{"formula": "hydroxyl-covered (1̄11) face of monoclinic-phase HfO₂ with 2.3 singly coordinated and 2.3 bridging OH species per nm²", "case": "reaction HfCl4 → HfCl3* + Cl*, 1.31 nm² supercell, gas pressure 10 Pa", "xc": "transition-state theory on r2SCAN+rVV10", "remark": "this method missed its lab check on sticking probabilities; a higher saddle may lie on the way; other bonds change too", "log10 of the prefactor of the reaction from the adsorbed state in s⁻¹ (250 °C)": 12.4, "log10 of the rate constant of the reaction from the adsorbed state in s⁻¹ (250 °C)": 8.8}
{"formula": "a-Si:H (10% H, H₁₂Si₁₀₈ cell)", "case": "reaction Si-Si + HF → Si-F + H-Si of one molecule with one Si-Si bond, one 2.49 Å Si–Si′ bond selected for low TS energy, attacked Si with 4 Si nearest neighbors, leaving Si′ with 4, ∠Si–Si′–Si = 82°, 111°, 132° from this bond", "xc": "PBE0-D3(BJ) on r2SCAN+rVV10 geometries", "remark": "not checked against measurements; a learned potential made the glass; some cells of the glass have a lower form", "energy of the molecule beside the bond before it reacts (relative to the free gas and the empty glass) [eV]": -0.15}
{"formula": "SiCl₂F₂ on Ni-terminated delta-Ni₂Si(100) (axes b < a < c)", "xc": "detailed balance with unit sticking on rev-vdW-DF2", "remark": "this method missed its lab check on binding energies", "log10 of the desorption rate constant in s⁻¹ (200 °C)": 9.3, "log10 of the desorption rate constant in s⁻¹ (300 °C)": 10.5, "log10 of the desorption rate constant in s⁻¹ (400 °C)": 11.3}
{"formula": "β-Ga2O3", "sg": "C2/m", "case": "C on O's site next to Mg on Ga's site, in its lowest form at each charge", "xc": "HSE06", "remark": "not checked against measurements", "relaxation volume (charge 0) [Å³]": 6.2}
{"formula": "aqueous cleavage of the Si-O bond of Si(OH)-O at a corner of the cage Si4O6, whose other corners bear H (a cluster model of SiO2) by HF", "case": "3 extra explicit H2O, [etchant] = 1 M, associative pathway", "xc": "ωB97M-V/SMD//B3LYP-D4", "remark": "this method missed its lab check", "electronic energy of the reactant complex relative to the separated reactants [kJ/mol]": -27.1, "electronic energy of the first transition state relative to the separated reactants (Si-F forms) [kJ/mol]": -13.2, "electronic energy of the intermediate relative to the separated reactants (adduct) [kJ/mol]": -43.2, "electronic energy of the second transition state relative to the separated reactants (Si-O breaks and H transfer) [kJ/mol]": -31.8, "electronic energy of the product complex relative to the separated reactants [kJ/mol]": -114.2}
{"formula": "V_N defect in the interface region of Si₄O₅N₂ on Si(001)", "case": "0.6 Å into the Si from interface 1, Si coordination 3", "xc": "r2SCAN", "remark": "one site in one model; the carrier is trapped on other atoms nearby; the same calculation in HSE06 missed its lab check", "transition level above valence band of Si (0/-1) [eV]": 0.22}
{"formula": "*MoOI → *MoO + *I over Mo(110)", "xc": "optB88-vdW//rev-vdW-DF2", "remark": "the same calculation in rev-vdW-DF2 missed its lab check", "activation barrier from the adsorbed reactant [eV]": 0.31}
{"formula": "gas-phase dissociation GeHMeCl2 → GeHMeCl + Cl", "xc": "ωB97M-V//ωB97X-D3(BJ)", "remark": "not checked against measurements", "bond dissociation energy at 0 K [eV]": 4.18}
{"formula": "reaction RuO(EtCp)* → Ru(EtCp)* + O* on Ru(10-15)", "xc": "rev-vdW-DF2", "remark": "this method puts whole depositions too far uphill", "reaction energy (each species adsorbed separately) [eV]": -0.81}
{"formula": "aqueous [In(HPO4)(H2O)5]⁺", "case": "octahedral, singlet, ligand bound by 1 phosphoryl O, protonated at phosphoryl O; ligand, in any protonation state: phosphate", "xc": "B3LYP-D4/C-PCM with 12 explicit outer waters", "mean bond length from In to the ligand's phosphoryl O [Å]": 2.144, "mean bond length from In to water [Å]": 2.209, "number of hydrogen bonds donated to the outer waters": 9, "number of hydrogen bonds accepted from the outer waters": 5}
{"formula": "gaseous bis(cyclopentadienyl)ruthenium (RuCp2)", "case": "Ru atom (bonded to 10 C), gas phase, single molecule", "xc": "r2SCAN on r2SCAN+rVV10 geometries", "Bader charge of Ru (ground state) [e]": 0.59, "Bader charge of Ru (with the core hole, counting its charge) [e]": 0.38}
{"formula": "extra Na atom in low-density amorphous SiO₂", "case": "0 charge state, average over supercells", "xc": "DD-PBE0 on r2SCAN geometries", "remark": "not checked against measurements; the glass is a bond-switching model; charge or spin leaves the guest in some cells", "barrier to migrate 10 Å from its lowest site [eV]": 0.55}
{"formula": "dried amorphous SiO2, with strained, exposed Si and 1.4 free OH per nm²", "case": "C atom (bonded to H and 2 C) of intact adsorbed acetylacetone (enol), coverage 0.69 per nm²", "xc": "HSE06 ΔSCF on r2SCAN+rVV10 geometries", "remark": "its lab check passed, but had no case like this; one small patch, and a learned potential made the glass; the surface is metastable, as it has a lower form; at best metastable, as a reacted form is lower", "core-level C 1s binding energy (from the vacuum level of the adsorbate-free surface, calibrated to one measured line) [eV]": 291.14}
{"formula": "Cu(111) with adsorbed CH₃CH(CH₃)N", "xc": "rev-vdW-DF2", "remark": "this method missed its lab check", "formation energy (against CH4(g), NH3(g) and H2(g)) [eV]": 2.38}
{"formula": "one hafnium atom on a free-standing, defect-free hexagonal BN monolayer", "xc": "RPBE on r2SCAN+rVV10 geometries", "remark": "not checked against measurements", "barrier to pass through the sheet from where it lands [eV]": 3.30}
{"formula": "amorphous In-Ga-Zn-O (In:Ga:Zn = 4:2:3)", "case": "O atom (bonded to 3 In; to 3 In and 1 Zn without the defect; 2.69 Å from the defect) at interstitial H (charge -1; as H on metal; nearest metals Zn at 1.6 Å, In at 1.9 Å, In at 2.4 Å, In at 3.1 Å and In at 3.2 Å)", "xc": "HSE06 on r2SCAN geometries", "remark": "such values missed their lab check; a learned potential made the glass; usually not the lowest form at this charge; includes a lasting rearrangement of the glass; the sign means little, as η is near 1", "quadrupole coupling C_Q of ¹⁷O [MHz]": -3.97}
{"formula": "interstitial H in a non-crystalline In-Ga-Zn mixed oxide (In:Ga:Zn = 2:1:2 by moles of metal)", "case": "number of atoms: 161, sample index: 7", "xc": "r2SCAN + transition-state theory", "remark": "a learned potential made the glass; not checked against measurements", "ratio of the proton's diffusivity to the deuteron's (at 100 °C)": 1.6, "ratio of the proton's diffusivity to the deuteron's (at 200 °C)": 1.5, "ratio of the proton's diffusivity to the deuteron's (at 300 °C)": 1.4, "ratio of the proton's diffusivity to the deuteron's (at 400 °C)": 1.4}
{"formula": "O at an interstitial site in amorphous In-Zn oxide (In:Zn = 1:1 at. ratio)", "case": "at a site where it rests at charge 0 as a peroxide ion, with O bonded to Zn at 2.16 Å, In at 2.18 Å, In at 2.30 Å, and O bonded to Zn at 2.16 Å, In at 2.16 Å, In at 2.39 Å", "xc": "HISS", "remark": "a learned potential made the glass; not checked against measurements, and a related check on crystals missed; a single hole may be bound too weakly; one site in one model; a lower form of another sort isn't counted", "transition level below conduction band (0/-1) [eV]": 0.46, "transition level below conduction band (-1/-2) [eV]": 1.72, "transition level above valence band (0/-1) [eV]": 2.49, "transition level above valence band (-1/-2) [eV]": 1.23}
{"formula": "a-InGaZnO₄ (6.9 OH/nm²)", "case": "reaction MoO2Cl2 → MoO2Cl* + Cl* at a full inhibitor layer of butanethiol (bound by BuSH + OH* → C4H9S* + H2O; 5.2 per nm²), less one molecule per cell,, 1.16 nm² supercell", "xc": "rev-vdW-DF2//r2SCAN+rVV10", "remark": "not checked against measurements; one patch of a glass that a learned potential made; the slab has a lower form", "reaction energy (from the separated reactants to the adsorbed products) [eV]": -0.79}
{"formula": "Nb2N", "sg": "P-31m", "case": "W migration by the vacancy mechanism, on Nb's site, paired with a vacancy of Nb, rich limits set by the pure elements or spontaneous vacancies, ignoring other compounds", "xc": "PBEsol on r2SCAN geometries", "remark": "the same calculation in r2SCAN missed its lab check; diffusion in real samples may be far faster", "activation energy of diffusion with equilibrium vacancies (Nb-rich) [eV]": 6.73, "activation energy of diffusion with equilibrium vacancies (N-rich) [eV]": 5.12}
{"formula": "clean β-Si₃N₄(0001) surface", "case": "gain peak (mostly the antisymmetric deformation of CH3 bonded to N) in the infrared difference spectrum (after less before, reacting groups only, field normal to the surface, 20 cm-1 line width) of the step Hf(NEtMe)4 → Hf(NEtMe)3* + NEtMe*, cell area 1.5 nm²", "xc": "r2SCAN+rVV10", "remark": "not checked against measurements; the product may have lower forms", "infrared intensity gained (per cell, as that of one line of the same height) [km/mol]": 21}
{"formula": "Pt (platinum)", "sg": "Fm3̄m", "case": "H interstitial, ground-state configuration, H adjacent to 4 Pt, H₂ gas as the H reservoir", "xc": "r2SCAN", "remark": "run without spin, though r2SCAN would give the crystal moments", "solution energy (without zero-point energy) [eV]": 0.52, "solution energy (with zero-point energy) [eV]": 0.57}
{"formula": "ferroelectric lithium metaniobate", "case": "Li-site Al", "xc": "DD-RSH-CAM", "remark": "a further charge may be stable", "highest stable charge [e]": 2, "lowest stable charge [e]": 0.00}
{"formula": "F–Ir pair (neutral atoms, isolated)", "case": "lowest-energy state found, classical scattering from the repulsive branch, as a function of c.m. collision energy", "xc": "scalar-relativistic MP2", "remark": "not checked against measurements", "momentum-transfer cross section (at 100 eV) [Å²]": 2.99, "momentum-transfer cross section (at 300 eV) [Å²]": 1.87, "momentum-transfer cross section (at 1000 eV) [Å²]": 0.999, "momentum-transfer cross section (at 3000 eV) [Å²]": 0.496}
{"formula": "dissociative electron ionisation of an isolated GaBrI molecule into GaI⁺, atomic bromine and 2 outgoing electrons", "xc": "CCSD(T)//ωB97X-D3(BJ)", "remark": "not checked against measurements", "thermochemical threshold energy at 0 K [eV]": 10.69}
{"formula": "t-phase (P42/nmc) ZrO₂ with Gd and Ge dopants on 6.25% and 3.12% of the cation sites and compensating vacancies on 1.56% of the O sublattice", "case": "fully relaxed, single Zr₂₉Gd₂GeO₆₃ SQS", "xc": "r2SCAN+rVV10", "volume per cation site [Å³]": 33.73}
{"formula": "aqueous Si-Si bond oxidation reaction SiH₂(OH)-Si(OH)₃ + H₂O₂ (cluster model of silicon)", "case": "3 more waters included explicitly, 1 mol dm⁻³ etchant, oxidation proceeds stepwise", "xc": "PBE0-D3(BJ)/SMD//B3LYP-D4", "remark": "this method missed its lab check; in ωB97M-V/SMD it lies below a neighboring minimum, so is no barrier from that side", "Gibbs energy of the first transition state relative to the separated reactants (Si-O forms and 2 H transfers, 25 °C) [kJ/mol]": 64.0}
{"formula": "supported Cu_5 cluster on 1L PtSe₂ (1T polytype)", "case": "unreacted with the surface", "xc": "PBEsol", "remark": "the same calculation in r2SCAN+rVV10 missed its lab check; the flat form isn't level", "energy of the heaped or upright form less the flat-lying form [eV]": 0.14}
{"formula": "polar orthorhombic (Pca21) Hf0.5Zr0.5O2 with Al on 6.25% of the cation sites, compensating vacancies on 1.56% of the O sites and uncompensated vacancies on 1.56% of the O sites", "case": "stress-free, one quasi-random Hf15Zr15Al2O62 cell", "xc": "r2SCAN+rVV10", "density [g/cm³]": 7.998, "effective polar phonon frequency [cm-1]": 295}
{"formula": "antipolar orthorhombic (Pbca) ZrO2 with Ce on 6.25% of the cation sites, with the dopants filling adjacent cation planes in turn, normal to the polar phase's c axis", "case": "variable-cell relaxation to zero stress, Zr₃₀Ce₂O₆₄ supercell", "xc": "r2SCAN+rVV10", "shortest edge of the pseudocubic cell [Å]": 5.063, "middle edge of the pseudocubic cell [Å]": 5.107, "longest edge of the pseudocubic cell [Å]": 5.278}
{"formula": "Pt on Mo's site in free-standing monolayer 2H-MoS2", "xc": "r2SCAN+rVV10", "remark": "such values missed their lab check", "transition level above valence band (+2/+1) [eV]": -0.65, "transition level below conduction band (+2/+1) [eV]": 2.42, "transition level relative to the vacuum level (+2/+1) [eV]": -6.81, "transition level above valence band (+1/0) [eV]": 0.38, "transition level below conduction band (+1/0) [eV]": 1.39, "transition level relative to the vacuum level (+1/0) [eV]": -5.78}
{"formula": "clean RuAl(110)", "case": "Cl atom (in Cl2Si; bonded to Si) of reacted SiCl4 (split into Cl2Si (on Ru) and 2 × Cl (on Al and Ru)), adsorbed at an areal density of 1.00/nm²", "xc": "PBEsol ΔSCF on r2SCAN+rVV10 geometries", "remark": "not checked against measurements; other products may be lower", "core-level Cl 2p3/2 binding-energy shift (relative to Cl bonded to Si in gaseous SiCl4, after adding the adsorbate-free surface's work function) [eV]": -2.65}